DFT (r2SCAN) gives the fcc Cu Σ9 (114)[1-10] symmetrical tilt grain boundary containing Ta (Cu-site substitution, solute areal density 0.92 nm⁻²) (remark: a lower structure may exist) a minimum Ta-Cu internuclear distance of 2.58 Å, a Ta solute Bader net charge of 1.21 e and an expansion normal to the boundary relative to the clean boundary of 0.05 Å.